an isolated Al⁰–Si⁰ atom pair (lowest electronic state found, spin-unrestricted) was studied in scalar-relativistic r²SCAN, where its S² expectation value at an internuclear distance of 0.9 Å equals 0.77, its S² expectation value at an internuclear distance of 1 Å equals 0.77, its S² expectation value at an internuclear distance of 1.1 Å equals 0.77, its S² expectation value at an internuclear distance of 1.2 Å equals 0.77, its S² expectation value at an internuclear distance of 1.3 Å equals 0.77 and its S² expectation value at an internuclear distance of 1.4 Å equals 0.77. Within scalar-relativistic r²SCAN, an isolated Y⁰–Pb⁰ atom pair (lowest electronic state found, spin-unrestricted) is found to have a S² expectation value at an internuclear distance of 1.4 Å of 0.75, a S² expectation value at an internuclear distance of 1.5 Å of 0.75, a S² expectation value at an internuclear distance of 1.6 Å of 0.75, a S² expectation value at an internuclear distance of 1.8 Å of 0.76, a S² expectation value at an internuclear distance of 2 Å of 0.77 and a S² expectation value at an internuclear distance of 2.2 Å of 0.79. Within scalar-relativistic r²SCAN, an isolated Co⁰–Ni⁰ atom pair (lowest electronic state found, spin-unrestricted) is found to have a S² expectation value at an internuclear distance of 2 Å of 3.84. an isolated Ni⁰–As⁰ atom pair (lowest electronic state found, spin-unrestricted) was studied in scalar-relativistic r²SCAN, where its S² expectation value at an internuclear distance of 2 Å equals 3.76. Within scalar-relativistic r²SCAN, an isolated Rb⁰–Os⁰ atom pair (lowest electronic state found, spin-unrestricted) is found to have a S² expectation value at an internuclear distance of 0.35 Å of 3.80, a S² expectation value at an internuclear distance of 0.4 Å of 0.76, a S² expectation value at an internuclear distance of 0.45 Å of 0.75, a S² expectation value at an internuclear distance of 0.5 Å of 0.76, a S² expectation value at an internuclear distance of 0.6 Å of 0.76 and a S² expectation value at an internuclear distance of 0.7 Å of 0.75. an isolated pair of neutral Rh and Bi atoms (lowest electronic state found, spin-unrestricted) was studied in scalar-relativistic r²SCAN, where its S² expectation value at an internuclear distance of 1.5 Å equals 2.01, its S² expectation value at an internuclear distance of 1.6 Å equals 0.00, its S² expectation value at an internuclear distance of 1.8 Å equals 0.00, its S² expectation value at an internuclear distance of 2 Å equals 0.00, its S² expectation value at an internuclear distance of 2.2 Å equals 0.00 and its S² expectation value at an internuclear distance of 2.4 Å equals 6.01. Within scalar-relativistic r²SCAN, an isolated B⁰–Xe⁰ atom pair (lowest electronic state found, spin-unrestricted) is found to have a S² expectation value at an internuclear distance of 0.15 Å of 3.75, a S² expectation value at an internuclear distance of 0.2 Å of 0.76, a S² expectation value at an internuclear distance of 0.25 Å of 0.76, a S² expectation value at an internuclear distance of 0.3 Å of 0.76, a S² expectation value at an internuclear distance of 0.35 Å of 3.75 and a S² expectation value at an internuclear distance of 0.4 Å of 3.75. an isolated Ne⁰–Pt⁰ atom pair (lowest electronic state found, spin-unrestricted) was studied in scalar-relativistic r²SCAN, where its S² expectation value at an internuclear distance of 1.2 Å equals 0.00, its S² expectation value at an internuclear distance of 1.3 Å equals 0.00, its S² expectation value at an internuclear distance of 1.4 Å equals 0.00, its S² expectation value at an internuclear distance of 1.5 Å equals 0.00, its S² expectation value at an internuclear distance of 1.6 Å equals 0.00 and its S² expectation value at an internuclear distance of 1.8 Å equals 0.00.